At the r2SCAN level, an extra Cl atom in amorphous W4N (in one cell, at the highest saddle of the easiest endless path, with nearby atoms W 2.25, W 2.28, W 2.40, W 2.47 Å away, without zero-point energy) (remark: not checked against measurements; a most stable site has a host atom moved to another place, and a lower one may have been missed; for H in metallic glasses such barriers are mostly above the measured ones; a learned potential made the glass) shows an activation energy for diffusion of 3.48 eV.
At the r²SCAN on r²SCAN+rVV10 geometries level, a surface N atom (bonded to 3 Al, and to Si of the adsorbate; 0.1 Å above the adsorbate-free surface's top heavy atom; one of 2 alike) beside reacted trisilylamine (split into H7NSi3 (on N) and 2 × H (on Al)) on bare AlN(10-10) surface (adsorbate coverage of 1.08 per nm²) (remark: other products may be lower) shows a ground-state q_Bader(N) of -2.39 e and a Bader atomic charge q(N) in the core-hole final state, hole charge counted of -1.78 e.
According to r²SCAN+rVV10//rev-vdW-DF2, the reaction MoCp2Cl2(g) + 2 chd(g) → Mo(s) + 2 C6H6(g) + 2 CpH(g) + 2 HCl(g) (chd: 1,3-cyclohexadiene) (remark: this method missed its lab check, putting depositions too far uphill) has a reaction energy without zero-point or thermal corrections of 1.11 eV, a Gibbs free energy of reaction at 200 °C and 1 bar partial pressure of each gas of -1.34 eV, a Gibbs free energy of reaction at 300 °C and 1 bar partial pressure of each gas of -1.78 eV and a Gibbs free energy of reaction at 400 °C and 1 bar partial pressure of each gas of -2.22 eV.
According to LAK on r²SCAN geometries, P63mc InN containing 2.0×10²¹ cm⁻³ of O_N substitutional defects (6.25% of N sites) (neutral dopants arranged periodically, fixed undoped r2SCAN cell, without spin-orbit interaction) (remark: the same calculation in HSE06 missed its lab check) has a conductivity effective mass along c (pristine host, rigid-band model, same electron density) of 0.532 m0 and a Drude effective mass transverse to the c axis of the dopant-free host with the same number of electrons in rigid bands of 0.569 m0.
At the binary-encounter-Bethe (BEB) theory on G0W0 levels//ωB97X-D3(BJ) level, gaseous dioxane (name: 1,4-dioxane) (remark: not checked against measurements) shows a total electron ionization cross section at 10 eV of 0.0397 Å², a total electron ionization cross section at 12 eV of 0.350 Å², a total electron ionization cross section at 15 eV of 1.40 Å², a total electron ionization cross section at 20 eV of 4.11 Å², a total electron ionization cross section at 30 eV of 8.63 Å² and a total electron ionization cross section at 50 eV of 12.7 Å².
According to r2SCAN, N substituting for O near the a-Al2O3/a-InGaZn4O7 interface (2.3 Å into the amorphous Al2O3 from interface 1, at a site bonded to 4 Al, Fermi level at the VBM of amorphous InGaZn4O7, against N2 molecules and O2 molecules) (remark: one site in one model; not checked against measurements) has a defect formation energy in charge state +1 of 4.76 eV, a defect formation energy in charge state 0 of 5.45 eV and a defect formation energy in charge state -1 of 6.70 eV.
According to HSE06 on r²SCAN geometries, an O atom (bonded to 2 Ga and 1 Zn; 2.78 Å from the defect) at an O vacancy (charge +2; the missing O was bonded to 2 Ga and 1 Zn; nearest metals Zn at 2.1 Å, Ga at 2.4 Å, Ga at 2.6 Å, Ga at 2.9 Å and Ga at 3.2 Å) in amorphous gallium zinc oxide with an atomic Ga:Zn ratio of 5:1 (remark: such values missed their lab check; a learned potential made the glass) has a ¹⁷O quadrupolar coupling constant C_Q of 6.74 MHz.
At the DD-r²SCAN + one-dimensional multiphonon theory with HSE06 coupling level, a pair made of manganese incorporated on the gallium sublattice and sulfur incorporated on the nitrogen sublattice (Mn_Ga–S_N) in wurtzite GaN (N↑ − N↓ equivalent to 3 μB at q = +2 and 4 μB at q = +1) (remark: the pair isn't bound at some charges; such values missed their lab check badly, and real capture can be far faster) shows a direct multiphonon-emission cross section for valence-band hole capture at 300 K, q = +1 of 3.3e-17 cm².
At the HSE06 level, Sb on P's site in InAlP2 (space group P-4m2) (with the pure elements as reservoirs) (remark: not checked against measurements) shows a midgap formation energy of 1.00 eV, a defect charge state q (EF at midgap) of 0.00 e and a formation energy at the VBM for charge state 0 of 1.00 eV.
According to a collision-limit estimate on PBE0-D3(BJ), the gas-phase reaction W(CO)5(NCMe) → W(CO)5 + MeCN (NCMe: acetonitrile) (remark: not checked against measurements) has a log10 of the upper-bound first-order rate constant (s⁻¹) in the high-pressure limit at 200 °C of 1.2, a log10 of the upper-bound first-order rate constant (s⁻¹) in the high-pressure limit at 300 °C of 4.1 and a log10 of the upper-bound first-order rate constant (s⁻¹) in the high-pressure limit at 400 °C of 6.2.
According to LAK on r²SCAN geometries, a Ga atom (bonded to 5 O at 1.86 to 2.04 Å) in amorphous Ga-Zn oxide (Ga:Zn = 1:2) (defect-free, quenched sample 6) (remark: such values missed their lab check; a learned potential made the glass; the sign means little, as η is near 1) has a ⁷¹Ga quadrupole coupling C_Q (eQV_zz/h) of -8.3 MHz.
At the r2SCAN level, N substituting for O near the a-SiO2/a-InGaZnO4 interface (0.8 Å into the amorphous InGaZnO4 from interface 1, at a site bonded to 1 Ga + 1 In + 1 Si, Fermi level at the VBM of amorphous InGaZnO4, against N2 molecules and O2 molecules) (remark: one site in one model; not checked against measurements) shows a defect formation energy in charge state 0 of 4.52 eV and a defect formation energy in charge state -1 of 5.90 eV.
At the r2SCAN level, (10-10) cleavage with O replacing N atoms at the fracture plane in NTa (space group #187) (WC structure type, 2.95 O/nm² = 1 per 4 primitive 2D cells, no net cell charge, interplanar spacing at the cut 1.70 Å, terminations N and Ta on the two faces) (remark: not checked against measurements; r2SCAN probably overstates the clean faces' magnetism; the clean faces are a reconstruction, which may need heat to form) shows a segregation energy per O atom from the bulk to the relaxed fracture surface (negative for an embrittler) of -2.54 eV, a relative change in relaxed work of separation with respect to the pure crystal of -28.8 % and a relaxed work of separation W_sep (both surfaces combined) of 2.97 J m⁻².
At the B2GP-PLYP-D3(BJ)//ωB97X-D3(BJ) level, the gas-phase dissociative ionization e⁻ + PdF(hfac) → Pd(hfac)⁺ + F + 2 e⁻ (hfac: hexafluoroacetylacetonato) (remark: not checked against measurements) shows a thermodynamic threshold energy at 0 K of 11.90 eV.
According to ωB97X-D3(BJ), the transition state of the gas-phase protolysis Sn(CH3O)2Cl2 + CH3OH → Sn(CH3O)3Cl + HCl (singlet path) has a bond-forming H···Cl distance of 1.43 Å and a Mayer bond order of the forming H-Cl bond of 0.69.
At the r²SCAN on HSE06 geometries level, osmium incorporated on the hafnium sublattice (Os_Hf) in monoclinic HfO2 (charge -1, spin 1/2, about C1 symmetry, nucleus: Hf with 7 O at 2.05 to 2.23 Å, 3.16 Å from the atom with the most spin) (remark: hardly checked against measurements for such a metal; the isotropic part lacks core polarization) shows an isotropic hyperfine coupling constant of ¹⁷⁷Hf of 19.2 MHz and an axial part (A∥ − A_iso)/2 of the ¹⁷⁷Hf hyperfine tensor of 0.41 MHz.
According to r²SCAN+rVV10, Bi_2 on fully CH3-terminated Si(111) (one CH3 on each top Si atom) (minimum-energy configuration found, non-reacted with the surface) (remark: this method missed its lab check) has a binding energy per atom relative to isolated adatoms (positive = bound) of 1.10 eV, an E_(N−1) + E1 − EN (adsorbed clusters and isolated adatom) of 2.19 eV and an Eb = (E_slab + n E_atom − E_cluster/slab)/n of 1.26 eV.
At the DD-r²SCAN + one-dimensional multiphonon theory with HSE06 coupling level, Fe on Hf's site in HfZrO4 (space group Pc) (net spin 4 μB at charge +2 and 5 μB at charge +1, in a metastable form at charge +2) (remark: the same atoms are lower as another defect; may be a broken-symmetry spin state; the spin is unsure; the host also self-traps holes; from an extrapolated curve; such values missed their lab check badly, and real capture can be far faster) shows a direct multiphonon-emission cross section for valence-band hole capture at 300 K, q = +1 of 2.7e-16 cm².
At the r2SCAN level, an O atom (bonded to 2 In and 1 Zn; to 3 In and 1 Zn without the defect; 2.88 Å from the defect) at an O vacancy holding one H (charge -1; as H on metal; the missing O was bonded to 4 In; nearest metals In at 1.9 Å, In at 2.0 Å, In at 2.3 Å, In at 2.9 Å and Zn at 3.7 Å) in amorphous In-Zn oxide (In:Zn = 5:1) (remark: not checked against measurements; a learned potential made the glass; it may ionize in a larger cell; metals trap two of the electrons, and in HSE06 such forms are almost never as stable as charge +1; without the cell's charged background, about 0.2 eV higher per unit of positive charge; with the core hole its sign may differ) shows a ΔEB(O 1s, initial state) with respect to the pristine-film O average of -0.22 eV and a change in the atom's initial-state O 1s binding energy on introducing the defect of -0.40 eV.
According to HSE06+D3(BJ), S on O's site near the interface of amorphous HfO2 on monolayer MoS2 (0.9 Å into the amorphous HfO2 from interface 2, at a site bonded to 3 Hf) (remark: one site in one model) has a net spin magnetic moment in charge state +4 of 0.00 μ_B, a shortest bond length of the S atom, to O, charge state +4 of 1.606 Å and an atomic charge of S in the intrinsic atomic orbital basis, charge state +4 of 0.85 e.
According to LDA, a bilayer of GaSe-type Ga2SSe (Se-Ga-Ga-S from the bottom) on PtSe2 sliding from AbC AbbA to AbC BccB stacking (sites lettered from the bottom, anions in capitals, strained to a common lattice) (remark: not checked against measurements) has a peak interlayer shear stress (out of AbC AbbA stacking) of 432 MPa.
According to TASK, V_O near the SiO2/Si0.75Ge0.25(110) interface, Si0.75Ge0.25 strained to Si (distance to interface 1 = 4.3 Å, in a-SiO2, Si coordination number 2) (remark: one site in one model; shallow levels aren't counted) has a q (E_VBM ≤ EF ≤ E_CBM, Si0.75Ge0.25) of 0.00 e.
At the rev-vdW-DF2 level, the reaction Rh(acac)(cod)* → Rh(cyclo[CH2CH2CHCHCH2CHCHCH])(acac)* + H* on Rh(211) precovered with 5.6 Al per nm² (1.78 nm² cell, acac: acetylacetonate, cod: 1,5-cyclooctadiene) (remark: this method missed its lab check on clean surfaces' barriers) shows an apparent activation energy relative to the gas-phase reactant of -1.97 eV.
According to ωB97M-V/SMD//B3LYP-D4, the transition state in the aqueous cleavage of the Ge-H bond of GeH(SiH3)2-H (a cluster model of SiGe) by NH2O⁻ (3 further explicit waters, etchant at 1 mol/L, direct path with no adduct; at this point: Ge-O forms, Ge-H breaks and 2 H transfers) has a Ge(central)–H(leaving) Wiberg index of 0.15, an IAO-derived charge of the germanium center of 0.40 e, an intrinsic atomic orbital (IAO) charge of the departing hydrogen of -0.29 e and a Ge-O WBO (bond being formed) of 0.56.